First-principles data

| compound | system | functional | remark | result |
|---|---|---|---|---|
| pristine (100) surface of TiN | TiI4 adsorbed on a full inhibitor layer of butanethiol (bound by BuSH → C4H9S* + ½ H2; 5.6 per nm²), less one molecule per cell,, 1.78 nm² periodic slab, gas held at 10 Pa | transition-state theory on r2SCAN+rVV10 | not checked against measurements; the reference layer relaxed to a lower form; with estimated vibrations | common logarithm of the fraction of sites occupied by the intact molecule at equilibrium at 400 °C, disregarding reactions -10.0 |
| amorphous SiO2 with 4.1 F per nm² | methoxo(methyl)bis(methylcyclopentadienyl)hafnium adsorbed, 1.45 nm² cell, gas at 10 Pa | transition-state theory on HSE06-D3(BJ)//r2SCAN+rVV10 | not checked against measurements; one patch of a glass that a learned potential made; the adsorbed molecule has a nearly broken bond; the slab has a lower form | common logarithm of the fraction of sites occupied by the intact molecule at equilibrium at 250 °C, disregarding reactions -9.9 |
| a-HfO₂ with an OH site density of 6.7 sites/nm² | trimethylindium adsorbed on a full inhibitor layer of butanethiol (bound by BuSH + OH* → C4H9S* + H2O; 3.3 per nm²), less one molecule per cell,, 1.19 nm² periodic slab, gas held at 10 Pa | transition-state theory on rev-vdW-DF2//r2SCAN+rVV10 | not checked against measurements; one patch of a glass that a learned potential made; with estimated vibrations | common logarithm of the fraction of sites occupied by the intact molecule at equilibrium at 250 °C, disregarding reactions -6.4 |